DFT results

gaseous ReF3, name: rhenium trifluoride by B2GP-PLYP-D3(BJ)//ωB97X-D3(BJ) (remark: the singlet is spin-contaminated, so the true gap is probably about twice this) → E(singlet) − E(triplet) 0.43 eV
gaseous RuCl2Br⁺, triplet, cation of: bromodichlororuthenium by PBE0-D3(BJ)//ωB97X-D3(BJ) (remark: the singlet is spin-contaminated, so the true gap is probably about twice this; a ground state's spin is unsure) → E(singlet) − E(triplet) 0.36 eV
gaseous Nb(SH)3, name: tris(sulfanyl)niobium by PBE0-D3(BJ)//ωB97X-D3(BJ) (remark: the singlet is spin-contaminated, so the true gap is probably about twice this; the neutral has a lower form) → E(singlet) − E(triplet) 0.31 eV
gaseous C5Me5⁺, triplet, cation of: pentamethylcyclopentadienyl radical by B2GP-PLYP-D3(BJ)//ωB97X-D3(BJ) (remark: the singlet is spin-contaminated, so the true gap is probably about twice this) → E(singlet) − E(triplet) 0.32 eV
gaseous Nb(NtBu)H, name: (tert-butylimido)hydridoniobium by PBE0-D3(BJ)//ωB97X-D3(BJ) (remark: the singlet is spin-contaminated, so the true gap is probably about twice this) → E(singlet) − E(triplet) 0.29 eV
gaseous MoCpCl, name: chloro(cyclopentadienyl)molybdenum by B2GP-PLYP-D3(BJ)//ωB97X-D3(BJ) (remark: the singlet is spin-contaminated, so the true gap is probably about twice this) → E(singlet) − E(triplet) 0.24 eV
gaseous IrCl3Br⁻, triplet, anion of: bromotrichloroiridium by B2GP-PLYP-D3(BJ)//ωB97X-D3(BJ) (remark: the singlet is spin-contaminated, so the true gap is probably about twice this) → E(singlet) − E(triplet) 0.29 eV
gaseous ReMe4⁺, triplet, cation of: tetramethylrhenium by r2SCAN-D4//ωB97X-D3(BJ) (remark: the singlet is spin-contaminated, so the true gap is probably about twice this) → E(singlet) − E(triplet) 0.48 eV
gaseous MoBr5⁻, triplet, anion of: molybdenum pentabromide by ωB97M-V//ωB97X-D3(BJ) (remark: the singlet is spin-contaminated, so the true gap is probably about twice this) → E(singlet) − E(triplet) 0.36 eV
gaseous MoOS, name: oxosulfidomolybdenum by r2SCAN-D4//ωB97X-D3(BJ) (remark: the singlet is spin-contaminated, so the true gap is probably about twice this) → E(singlet) − E(triplet) 0.20 eV
gaseous Mo(NtBu)F⁺, triplet, cation of: (tert-butylimido)fluoromolybdenum by r2SCAN-D4//ωB97X-D3(BJ) (remark: the singlet is spin-contaminated, so the true gap is probably about twice this) → E(singlet) − E(triplet) 0.30 eV
gaseous GaO2⁺, triplet, cation of: gallium dioxide by r2SCAN-D4//ωB97X-D3(BJ) (remark: the singlet is spin-contaminated, so the true gap is probably about twice this; a ground state's spin is unsure) → E(singlet) − E(triplet) 0.04 eV
gaseous GeH⁻, triplet, anion of: germylidyne radical by r2SCAN-D4//ωB97X-D3(BJ) (remark: the singlet is spin-contaminated, so the true gap is probably about twice this) → E(singlet) − E(triplet) 0.20 eV
gaseous MoCpMe2⁺, triplet, cation of: (cyclopentadienyl)dimethylmolybdenum by r2SCAN-D4//ωB97X-D3(BJ) (remark: a ground state's spin is unsure) → E(singlet) − E(triplet) 0.31 eV
gaseous WF3Cl2⁻, triplet, anion of: dichlorotrifluorotungsten by r2SCAN-D4//ωB97X-D3(BJ) (remark: the singlet is spin-contaminated, so the true gap is probably about twice this) → E(singlet) − E(triplet) 0.36 eV
gaseous ZrF(NH2), name: amidofluorozirconium by B2GP-PLYP-D3(BJ)//ωB97X-D3(BJ) (remark: the singlet is spin-contaminated, so the true gap may differ much; a ground state's spin is unsure) → E(singlet) − E(triplet) 0.07 eV
gaseous CH⁻, triplet, anion of: methylidyne by PBE0-D3(BJ)//ωB97X-D3(BJ) (remark: the singlet is spin-contaminated, so the true gap is probably about twice this) → E(singlet) − E(triplet) 0.35 eV
gaseous TaCl3I⁻, triplet, anion of: trichloroiodotantalum by ωB97M-V//ωB97X-D3(BJ) (remark: the singlet is spin-contaminated, so the true gap is probably about twice this) → E(singlet) − E(triplet) 0.27 eV
gaseous PS⁻, triplet, anion of: phosphorus monosulfide by ωB97M-V//ωB97X-D3(BJ) (remark: the singlet is spin-contaminated, so the true gap is probably about twice this) → E(singlet) − E(triplet) 0.25 eV
gaseous HfEt⁻, triplet, anion of: ethylhafnium by r2SCAN-D4//ωB97X-D3(BJ) (remark: the singlet is spin-contaminated, so the true gap is probably about twice this; more diffuse functions might bind the anion more; the ion is at best metastable) → E(singlet) − E(triplet) 0.06 eV
gaseous AuCl2⁺, triplet, cation of: gold dichloride by B2GP-PLYP-D3(BJ)//ωB97X-D3(BJ) (remark: the singlet is spin-contaminated, so the true gap is probably about twice this; a ground state's spin is unsure) → E(singlet) − E(triplet) 0.07 eV
gaseous WCl5⁻, triplet, anion of: tungsten pentachloride by r2SCAN-D4//ωB97X-D3(BJ) (remark: the singlet is spin-contaminated, so the true gap is probably about twice this) → E(singlet) − E(triplet) 0.33 eV
gaseous WOF⁻, triplet, anion of: fluorooxotungsten by ωB97M-V//ωB97X-D3(BJ) (remark: the singlet is spin-contaminated, so the true gap is probably about twice this; a ground state's spin is unsure) → E(singlet) − E(triplet) 0.36 eV
gaseous MoHF2⁺, triplet, cation of: difluorohydridomolybdenum by B2GP-PLYP-D3(BJ)//ωB97X-D3(BJ) (remark: the singlet is spin-contaminated, so the true gap may differ much) → E(singlet) − E(triplet) 0.27 eV